DFT results

Q: What does r2SCAN-D4//ωB97X-D3(BJ) give for gaseous MoCl3(PMe3) (name: trichloro(trimethylphosphine)molybdenum) (remark: not checked against measurements; a ground state's spin is unsure)?
A: The VIE is 6.85 eV, the adiabatic ionization energy (AIE) is 6.36 eV, the vertical electron affinity EA_v is 0.96 eV and the EA (adiabatic) is 2.03 eV.

Task: estimate the HSE06-D3(BJ)//r2SCAN+rVV10 result for the reaction C2H7ClNSi* + H* → C2H8ClNSi at a full inhibitor layer of dichlorodimethylsilane (bound by SiMe2Cl2 + H* → SiC2H6Cl* + HCl; 2.6 per nm²) on a-Si3N4 slab terminated by NH2 (4.3 nm⁻²) and NH (4.3 nm⁻²) (1.16 nm² cell) (remark: r2SCAN+rVV10 missed its lab check on layers' densities and losses; its edge-sharing tetrahedra may be unusually reactive; one patch of a glass that a learned potential made; the products lie above the transition state; the slab has a lower form).
Answer: ΔE‡ 2.40 eV

Task: estimate the ωB97X-D3(BJ) result for gaseous C2F5CH=CH2⁺ (doublet, cation of: 3,3,4,4,4-pentafluoro-1-butene).
Answer: internuclear distance of the C–H bond 1.090 Å, minimum bond length d_min(C–C) 1.392 Å, longest C–C bond distance 1.587 Å, shortest C–F bond 1.308 Å and longest C-F bond 1.338 Å

Q: What does transition-state theory on ωB97M-V//r2SCAN+rVV10 with a CCSD(T) cluster correction give for the reaction SiCl2(g) + Cl* → SiCl3* (insertion in a surface bond) at a surface Ge atom on Ge(001) surface with a 2×1 surface unit cell and Cl termination (2.56 nm² cell) (remark: not checked against measurements)?
A: The log10 of the number of barrier crossings per second per free site from the gas at 1 Torr, 300 °C is 0.6, the log10 of the number of barrier crossings per second per free site from the gas at 1 Torr, 400 °C is 0.7, the log10 of the number of barrier crossings per second per free site from the gas at 1 Torr, 500 °C is 0.8, the base-10 logarithm of the rate constant (s⁻¹) at 300 °C, with the adsorbed state as the initial state is 9.4, the base-10 logarithm of the rate constant (s⁻¹) at 400 °C, with the adsorbed state as the initial state is 9.7 and the base-10 logarithm of the rate constant (s⁻¹) at 500 °C, with the adsorbed state as the initial state is 10.0.

Task: estimate the CCSD(T)//ωB97X-D3(BJ) result for the gas-phase dissociation WO2(OMe) → WO2 + OCH3 (remark: not checked against measurements).
Answer: bond dissociation energy (BDE) at 0 K 4.84 eV

Task: estimate the r2SCAN on r2SCAN+rVV10 geometries result for a free-standing (110) film of 10 cation layers cut from rock salt (Fm-3m) MgO (bare) (remark: not checked against measurements).
Answer: γ_surf (mean of both faces) 2.52 J m-2, energy relative to the bulk rock salt (Fm-3m) phase 389.7 meV per cation and abs(E_vac(top face) − E_vac(bottom face)) 0.00 eV

Q: What does optB88-vdW//rev-vdW-DF2 give for Rh(CH2CHCH2)(CO)* → Rh(CH2CHCH2)* + CO* on Si-terminated RhSi(011) (MnP type, lattice parameters b < a < c) (remark: this method puts whole depositions too far uphill)?
A: The ΔEr (each adsorbed species calculated separately) is 0.44 eV.

Task: estimate the r2SCAN on r2SCAN+rVV10 geometries result for 2H-phase MoSe2 (P63/mmc) with 1.56% Br-for-Se substitution (dopant concentration 5.0×10²⁰ cm⁻³) (bulk layered crystal, periodic array of neutral dopants, at the undoped r2SCAN+rVV10 lattice, no spin-orbit coupling) (remark: the same calculation in HSE06 missed its lab check; the mass is rough, as the band is strongly mixed; the sampled k-points may miss some valleys).
Answer: electron optical effective mass 0.746 mₑ and bare free-carrier plasmon energy 0.966 eV

Task: estimate the PBEsol with a finer k-mesh on r2SCAN+rVV10 geometries result for a shorted Hf0.5Zr0.5O2-based FeCAP (Pca21 phase, (111) orientation) with Pt(111) electrodes (6 cation planes thick, ordered alloy, fcc Pt strained to fit the film, abrupt single-domain model, polarization counted from cubic fluorite, polarized from bottom to top, with one O vacancy in the outermost layer at the bottom interface, one per 45 Å², neutral cell) (remark: not checked against measurements; an electrode reconstructed).
Answer: defect formation energy of the vacancy (chemical potential from O2 at 0 K, no correction applied) 2.35 eV

Task: estimate the rev-vdW-DF2 result for Bi on Mo's site in free-standing monolayer 2H-MoS2 (remark: such values missed their lab check).
Answer: trap level Et − Ev (1+/0) 0.00 eV, trap depth Ec − Et (1+/0) 1.73 eV, (+1/0) transition level referenced to vacuum -6.16 eV, trap level Et − Ev (0/1−) 0.86 eV, trap depth Ec − Et (0/1−) 0.87 eV and (0/-1) transition level referenced to vacuum -5.30 eV

Task: estimate the r2SCAN+rVV10 result for the reaction HfCl4 → HfCl3* + Cl* on hydroxylated m-ZrO2(-111) surface (4.5 bridging OH/nm²) (1.33 nm² cell) (remark: an unconfirmed saddle; the saddle may be that of another motion).
Answer: QTAIM charge of the reacting Zr atom at the transition state 2.60 e, QTAIM charge of the reacting O atom at the transition state -1.28 e, QTAIM charge of the reacting Hf atom at the transition state 2.56 e and QTAIM charge of the reacting Cl atom at the transition state -0.73 e

Task: estimate the HSE result for one H sitting in an O vacancy of amorphous Ga-Zn oxide having Ga:Zn = 2:1 (mean over 4 sites with 2 Ga + 2 Zn around the site) (remark: a learned potential made the glass; not checked against measurements; the RPA puts such levels lower in energy; some of its traps are shallow in r2SCAN, and may ionise in a larger cell).
Answer: trap depth Ec − Et (1+/1−) -0.45 eV and (+1/-1) charge transition level below the conduction band minimum, after any downhill hop in each charge state -0.52 eV

Q: What does rev-vdW-DF2//r2SCAN+rVV10 give for the removal of one surface atom as H2O(g) on rearranged hydroxyl-terminated (OH) hexagonal La2O3(0001) slab after HF adsorption at 6.7 molecules nm⁻² (1.20 nm² cell) (remark: not checked against measurements; a rebuilt layer, which a real surface needn't reach; an upper bound)?
A: The minimum removal energy over the sites sampled, any ligands coming from the surface is 1.12 eV.

Task: estimate the rev-vdW-DF2//r2SCAN+rVV10 result for acetylacetone (enol) adsorbed on bare monoclinic WO3(001) (coverage 0.92 per nm², intact).
Answer: adsorption energy (negative if bound) -1.13 eV

Q: What does ωB97M-V/SMD//B3LYP-D4 give for the aqueous cleavage of the Si-H bond of Si(BH3⁻)(SiH3)(OH)-H (a cluster model of silicon with boron) by OH⁻ (3 further explicit waters, etchant at 1 mol/L, associative path) (remark: this method missed its lab check; continuum solvation is poor at so high a charge)?
A: The free energy of activation ΔG_act (25 °C, max. rise from reactants or any prior minimum) is 76.0 kJ/mol, the lg(k/s⁻¹) per bond from Eyring theory at 25 °C and c(etchant) = 1 mol/L is -0.5 and the common logarithm of the per-bond second-order rate constant k2 in L mol⁻¹ s⁻¹ (Eyring theory, 25 °C, infinite dilution) is -0.5.

Task: estimate the PBEsol on r2SCAN geometries result for Mg solute in NiSi (Pnma) (rich limits set by the pure elements or spontaneous vacancies, ignoring other compounds) (remark: the same calculation in r2SCAN missed its lab check; this route is in doubt).
Answer: activation energy for Si-vacancy-mediated diffusion at equilibrium under Ni-rich conditions, referenced to the most stable site 2.35 eV and activation energy for Si-vacancy-mediated diffusion at equilibrium under Si-rich conditions, referenced to the most stable site 3.53 eV

Q: What does r²SCAN give for the W_Sn defect in rutile SnO2 (P4_2/mnm) (in its lowest form at each charge) (remark: not checked against measurements)?
A: The relaxation volume (charge state +1, electron reservoir at the VBM) is -3.8 Å³ and the relaxation volume for q = +1, EF at the CBM is 4.8 Å³.

Q: What does rev-vdW-DF2//r2SCAN+rVV10 give for the reaction AsH3(g) + Cl* → AsH2* + HCl(g) (exchange with a surface group; the two bonds swap partners) at a surface Si atom on (001)-oriented silicon with a chemisorbed chlorine adlayer (2×1 reconstruction) (2.36 nm² cell) (remark: not checked against measurements)?
A: The ΔE_ads of the pre-reaction complex (negative when bound) is -0.13 eV, the reaction energy from separated reactants to separated products is 0.30 eV and the reaction energy from isolated reactants to adsorbed products (before desorption) is 0.47 eV.

Q: What does r²SCAN give for an O atom (bonded to 3 In and 1 Ga; 2.85 Å from the defect) at interstitial H (charge -1; as a hydroxyl; nearest metals Ga at 2.6 Å, Zn at 2.6 Å, Zn at 2.8 Å, In at 2.9 Å and In at 3.1 Å) in amorphous form of InGaZnO4 (remark: such values missed their lab check; a learned potential made the glass; metals trap two of the electrons, and in HSE06 such forms are almost never as stable as charge +1)?
A: The NQCC C_Q for ¹⁷O is 2.73 MHz and the quadrupolar asymmetry parameter ηQ is 0.87.

Task: estimate the rev-vdW-DF2 result for β-WP2.
Answer: ω_max (no LO–TO splitting) 526 cm⁻¹, ZPE 0.053 eV per atom and molar vibrational entropy at 298 K (per mole of formula units) 65.6 J/(mol K)

Q: What does r²SCAN give for an unsaturated Si bond with three Si back-bonds near the SiO2/Si0.75Ge0.25(001) interface, Si0.75Ge0.25 being strained to Si (0.8 Å into the Si0.75Ge0.25 from interface 2, total charge 0, reaction: Si• + HCl → Si-Cl + H) (remark: one path at one site in one model; the released atom ends up bonded, not free; only H's modes are counted; not checked against measurements)?
A: The zero-point energy correction to the forward activation energy, with hydrogen is -0.130 eV, the ΔE_ZPE‡ (forward, D) is -0.092 eV, the zero-point vibrational energy correction to the reverse activation barrier, ordinary hydrogen (¹H) is -0.084 eV, the ZPE correction to the reverse activation energy (D) is -0.059 eV, the zero-point energy correction to the reaction energy, with hydrogen is -0.046 eV and the ZPE(final state) − ZPE(initial state), D isotope is -0.033 eV.

Task: estimate the r2SCAN+rVV10 result for a single Rh adatom on Ag(111) (unreacted with the surface) (remark: this method missed its lab check).
Answer: E_bind vs. free atom (> 0 if bound) 2.78 eV

Q: What does optB88-vdW//rev-vdW-DF2 give for CH3F adsorbed on Si-terminated CoSi2(111) (remark: the same calculation in rev-vdW-DF2 missed its lab check)?
A: The adsorption energy E_ads (negative = bound) is -0.23 eV and the formation energy referenced to gas-phase CH4, HF and H2 is 0.84 eV.

Task: estimate the LAK on r2SCAN geometries result for an In atom (bonded to 5 O and 1 H; to 5 O without the defect; 1.90 Å from the defect) at interstitial H (charge -1; as H on metal; nearest metals Zn at 1.7 Å, In at 1.9 Å, In at 2.9 Å, Zn at 3.1 Å and In at 3.5 Å) in amorphous multicomponent oxide with In, Ga and Zn cations in a mole ratio of 5:1:3 (remark: such values missed their lab check, which had only other elements; a learned potential made the glass; usually not the lowest form at this charge; includes a lasting rearrangement of the glass).
Answer: ¹¹⁵In quadrupolar coupling constant C_Q 210 MHz